DFT results

r²SCAN with semicore states predicts that a Ga atom (bonded to 4 O at 1.81 to 1.98 Å) in amorphous Ga-Zn oxide (Ga:Zn = 1:2) (defect-free, quenched sample 7) (remark: such values missed their lab check; a learned potential made the glass) has a ⁷¹Ga quadrupolar coupling constant C_Q of 25.1 MHz.
HSE06 ΔSCF on r²SCAN geometries predicts that an O atom (neighbours Ga at 1.85 Å (which has 4 O), Zn at 1.93 Å (4 O), Zn at 2.08 Å (4 O); 2.67 Å from the defect) at interstitial H (charge -1; as H on metal; nearest metals Zn at 1.6 Å, Zn at 1.7 Å, Zn at 2.8 Å, Zn at 3.1 Å and Zn at 3.2 Å) in amorphous Ga-Zn oxide (Ga:Zn = 1:5) (remark: not checked against measurements; a learned potential made the glass; usually not the lowest form at this charge; includes a lasting rearrangement of the glass; without the cell's charged background, about 0.2 eV higher per unit of positive charge) has an O 1s chemical shift in binding energy, referenced to the average of all O sites in the defect-free film of -0.26 eV.
DD-r²SCAN predicts that Al on Si's site next to Pt on Si's site in diamond cubic Si (Fd-3m) (net spin 0 μB at charge +1 and 1 μB at charge 0) has a mass-weighted atomic displacement between the relaxed +1 and 0 charge states of 2.43 amu^½ Å and a largest shift in atomic position between the relaxed +1 and 0 charge states of 0.13 Å.
r²SCAN gives an O atom (neighbours Zn at 1.94 Å (which has 4 O), Zn at 2.02 Å (4 O), In at 2.11 Å (5 O), In at 2.31 Å (5 O); 2.4 Å from the defect) at an O vacancy (charge +2; the missing O was bonded to 2 In and 2 Zn; nearest metals Zn at 2.3 Å, Zn at 2.4 Å, In at 2.4 Å, In at 2.7 Å and Zn at 2.9 Å) in amorphous In-Zn mixed oxide with a molar In-to-Zn ratio of 1:5 (remark: such values missed their lab check; a learned potential made the glass) a nuclear quadrupole coupling constant C_Q of ¹⁷O of -1.76 MHz and an asymmetry η$_Q$ of the quadrupole coupling tensor of 0.26.
ωB97M-V/SMD//B3LYP-D4 predicts that the Si(OH)$_3$–PH$_2$ molecule in water (reactant, before attack at the bond written as a dash) has a Wiberg index of the scissile Si–P bond to the leaving group of 0.91, an IAO partial charge of the central Si of 1.67 e, an intrinsic atomic orbital (IAO) charge of the departing phosphorus of -0.21 e, a highest occupied MO energy of -9.519 eV and an energy of the lowest unoccupied molecular orbital (which may be diffuse) of 0.674 eV.
one-shot HSE06 on r²SCAN+rVV10 orbitals and geometries gives a free-standing (101) film of 6 cation layers cut from anatase (I41/amd) TiO2 (2×1 cell, bare, doped with 2 Gd for Ti and 1 O vacancy per 39 Å² cell, dopants in the middle layers) (remark: not checked against measurements; one-shot gaps come out too wide in this compound; the k-mesh can miss a band edge; 4f levels left out) a χ (face with higher E$_{vac}$) of 4.09 eV, a χ (surface with lower E$_{vac}$) of 3.83 eV and a theoretical energy gap (counting any surface states) of 4.3 eV.
PBEsol on HSE06 geometries gives the point defect Mn$_{\mathrm{In}}$ in InP (indium monophosphide) (charge -1, spin 5/2, about Td symmetry, nucleus: P with 1 Mn at 2.48 Å and 3 In at 2.54 Å, 2.48 Å from the atom with the most spin, mean of 4 alike) a N↑ − N↓ in the atom's Voronoi cell of 0.047 electrons.
r²SCAN+rVV10 gives the reaction P-O + H2S → P-SH + H-O of one molecule with one P-O bond in BPSG oxide with atomic ratios B/Si = 3/14 and P/Si = 2/14 (simulation cell Si$_{28}$B$_6$P$_4$O$_{75}$) (single P–O bond (1.57 Å) chosen for low TS and product energies, attacked P with 4 O neighbours, leaving O with 1 P and 1 Si neighbours at an angle of 151° to the bond) (remark: the glass is a bond-switching model) a zero-point energy correction to the pre-reaction complex energy (relative to the free gas and the empty glass) of 0.07 eV and a ZPE(products) − ZPE(free reactant molecule) − ZPE(empty glass) of 0.15 eV.
r²SCAN+rVV10 gives the reaction Si-O + CH3OH → Si-OCH3 + H-O of one molecule with one Si-O bond in Si$_2$N$_2$O in non-crystalline form (at the TS for a typical Si–O bond with length 1.64 Å and Si–O–Si angle 114°, attacked Si having 1 O and 3 N neighbors, leaving O having 2 Si) (remark: a learned potential made the glass; the attacked bond doesn't fully break; a higher saddle may lie on the way) a magnitude of the imaginary frequency with all other glass atoms fixed of 404 1/cm, a distance between the attacked Si and the leaving O of 2.04 Å, an interatomic distance from the attacked Si center to the O of the reacting molecule of 1.80 Å, a distance between the attacking molecule's oxygen and the transferring hydrogen of 1.37 Å and an internuclear distance r from the migrating H to the leaving-group O of 1.06 Å.
LAK on r²SCAN geometries predicts that an O atom (bonded to 1 Ga and 2 Zn; 3.10 Å from the defect) at an O vacancy with one H 3.4 Å away (charge -1; as H on metal; the missing O was bonded to 1 Ga and 3 Zn; the metals nearest to the vacant site are Zn at 1.5 Å, Ga at 1.6 Å, Zn at 2.8 Å, Zn at 3.3 Å and Zn at 3.4 Å) in amorphous indium gallium zinc oxide with an atomic ratio of In:Ga:Zn = 1:1:2 (remark: such values missed their lab check; a learned potential made the glass; metals trap two of the electrons, and in HSE06 such forms are almost never as stable as charge +1) has a nuclear quadrupole coupling constant C_Q of ¹⁷O of 4.81 MHz.
harmonic transition-state theory on rev-vdW-DF2 predicts that the reaction AlH(acac)* → Al(acac)* + H* on Al-terminated Ni2Al3(10-11) (acac: acetylacetonate) (remark: this method missed its lab check on barriers; an earlier saddle may be higher) has a log10(k$_1$/s⁻¹), forward step, T = 200 °C of 7.6, a log10(k$_1$/s⁻¹), forward step, T = 300 °C of 8.6, a log10(k$_1$/s⁻¹), forward step, T = 400 °C of 9.4 and a log10 of the site-normalized backward rate constant in s⁻¹ at unit coverages, 300 °C of 10.4.
HSE06 gives a nearest-neighbor C$_{\mathrm{O}}$–Sn$_{\mathrm{In}}$ pair in bixbyite diindium trioxide (lowest-energy configuration for each charge state) (remark: the pair may not be bound; its two charges lie on unlike sites or axes; not checked against measurements) a (2+/0) thermodynamic transition level above the valence band edge of 2.33 eV, a pressure dependence of the (+2/0) level above E$_V$, d(E$_T$ − E$_V$)/dP of -5 meV/GPa and a pressure coefficient of the energy separation from the (+2/0) level up to the CBM of 42 meV/GPa.